With DFT (PBE), we obtain for the (11-20) surface of Cd2HgS2Se (P3m1) (6.4 Å film) a mean distance to the nearest neighbour of 2.539 Å, a distance between the film's outermost nuclei of 4.754 Å and a shortest distance between two atoms of 2.490 Å.

With DFT (PBE), we obtain for the (100) face of Mg<sub>5</sub>ZnO<sub>6</sub> (C2/m, No. 12) (12.8 Å thick) a mean distance to the nearest neighbour of 2.119 Å, a distance between the film's outermost nuclei of 10.78 Å and a shortest distance between two atoms of 2.100 Å.

With DFT (r2SCAN), we obtain for the (100) face of Ti<sub>5</sub>VN<sub>6</sub> (C2/m, No. 12) (18.8 Å thick) a mean distance to the nearest neighbour of 2.061 Å, a distance between the film's outermost nuclei of 17.02 Å and a shortest distance between two atoms of 1.960 Å.

Calculations on the (010) face of FeNiB (Ima2, No. 46) (5.0 Å thick) with DFT (PBEsol) yield a mean distance to the nearest neighbour of 2.002 Å, a distance between the film's outermost nuclei of 4.063 Å and a shortest distance between two atoms of 1.946 Å.

With PBE+D3(BJ), we obtain for a two-dimensional crystal of TiGePTe<sub>2</sub> (R3m, No. 160) (2-layer) a mean distance to the nearest neighbour of 2.652 Å, a height between the outermost atoms of 16.84 Å and a mean spacing of the layers of 9.970 Å.

With DFT (PBEsol), we obtain for the (11-20) face of CuPt-ordered GaP<sub>0.5</sub>As<sub>0.5</sub> (7.8 Å thick) a mean distance to the nearest neighbour of 2.359 Å, a distance between the film's outermost nuclei of 6.581 Å and a shortest distance between two atoms of 2.324 Å.

Calculations on the (001) face of NaCl-type lutetium monosulfide (13.3 Å thick) with DFT (PBEsol) yield a mean distance to the nearest neighbour of 2.602 Å, a distance between the film's outermost nuclei of 10.99 Å and a shortest distance between two atoms of 2.523 Å.

With DFT (PBE), we obtain for the (110) face of CuSn<sub>4</sub> (Ccce, No. 68) (5.7 Å thick) a mean distance to the nearest neighbour of 2.719 Å, a distance between the film's outermost nuclei of 4.575 Å and a shortest distance between two atoms of 2.697 Å.

With DFT (PBEsol), we obtain for the (010) face of In<sub>4</sub>GaPAs<sub>4</sub> (Imm2, No. 44) (4.2 Å thick) a mean distance to the nearest neighbour of 2.520 Å, a distance between the film's outermost nuclei of 3.591 Å and a shortest distance between two atoms of 2.398 Å.

Calculations on the (001) face of Ni (nickel) (Fm-3m, No. 225) (5.2 Å thick) with DFT (PBEsol) yield a mean distance to the nearest neighbour of 2.414 Å, a distance between the film's outermost nuclei of 3.364 Å and a shortest distance between two atoms of 2.414 Å.

With PBE+D3(BJ), we obtain for a two-dimensional crystal of Sr<sub>2</sub>CuO<sub>2</sub>I<sub>2</sub> (I4/mmm, No. 139) (2-layer) a mean distance to the nearest neighbour of 2.565 Å, a height between the outermost atoms of 16.61 Å and a mean spacing of the layers of 9.793 Å.

With DFT (PBEsol), we obtain for the (10-10) face of C14 ZrMn<sub>2</sub> (4.2 Å thick) a mean distance to the nearest neighbour of 2.447 Å, a distance between the film's outermost nuclei of 3.234 Å and a shortest distance between two atoms of 2.191 Å.

Calculations on the (010) surface of Ta3CN2 (Imm2) (4.5 Å film) with DFT (PBEsol) yield a mean distance to the nearest neighbour of 2.006 Å, a distance between the film's outermost nuclei of 3.543 Å and a shortest distance between two atoms of 1.985 Å.

With rVV10, we obtain for a two-dimensional crystal of 2H-tungsten(IV) telluride (P6<sub>3</sub>/mmc, No. 194) (1 ML) a mean distance to the nearest neighbour of 2.766 Å, a height between the outermost atoms of 3.663 Å and a lattice constant a of 3.592 Å.

Calculations on the (100) surface of SnGeO4 (Cmmm) (9.8 Å film) with DFT (PBE) yield a mean distance to the nearest neighbour of 1.929 Å, a distance between the film's outermost nuclei of 9.257 Å and a shortest distance between two atoms of 1.824 Å.

Calculations on the (110) surface of Ni3Ga4 (C2/m) (10.9 Å film) with DFT (PBE) yield a mean distance to the nearest neighbour of 2.415 Å, a distance between the film's outermost nuclei of 8.795 Å and a shortest distance between two atoms of 2.380 Å.

Calculations on the (100) face of AlWMo (I4mm, No. 107) (8.1 Å thick) with DFT (r2SCAN) yield a mean distance to the nearest neighbour of 2.615 Å, a distance between the film's outermost nuclei of 6.560 Å and a shortest distance between two atoms of 2.529 Å.

Calculations on the (001) face of B1 lead monosulfide (8.9 Å thick) with DFT (PBEsol) yield a mean distance to the nearest neighbour of 2.856 Å, a distance between the film's outermost nuclei of 5.741 Å and a shortest distance between two atoms of 2.842 Å.

With DFT (PBEsol), we obtain for the (11-20) face of Bi<sub>4</sub>Te<sub>2</sub>Se (R-3m, No. 166) (8.8 Å thick) a mean distance to the nearest neighbour of 2.907 Å, a distance between the film's outermost nuclei of 6.421 Å and a shortest distance between two atoms of 2.768 Å.

Calculations on the (001) surface of NiCu4 (C2/m) (5.4 Å film) with DFT (PBE) yield a mean distance to the nearest neighbour of 2.473 Å, a distance between the film's outermost nuclei of 4.134 Å and a shortest distance between two atoms of 2.463 Å.

With PBE+D3(BJ), we obtain for a sheet of Hf2SnS6 (C2/m) (2 layers) a mean distance to the nearest neighbour of 2.524 Å, a height between the outermost atoms of 8.932 Å and a mean spacing of the layers of 5.848 Å.

Calculations on the (0001) face of Mo<sub>2</sub>As<sub>2</sub>O (R-3m, No. 166) (6.3 Å thick) with DFT (PBEsol) yield a mean distance to the nearest neighbour of 2.093 Å, a distance between the film's outermost nuclei of 4.793 Å and a shortest distance between two atoms of 1.816 Å.

Calculations on the (100) face of CoNi<sub>2</sub> (C2/m, No. 12) (12.0 Å thick) with DFT (PBEsol) yield a mean distance to the nearest neighbour of 2.418 Å, a distance between the film's outermost nuclei of 9.956 Å and a shortest distance between two atoms of 2.408 Å.

Calculations on the (11-20) face of NiFe (R-3m, No. 166) (7.4 Å thick) with DFT (PBEsol) yield a mean distance to the nearest neighbour of 2.395 Å, a distance between the film's outermost nuclei of 6.135 Å and a shortest distance between two atoms of 2.375 Å.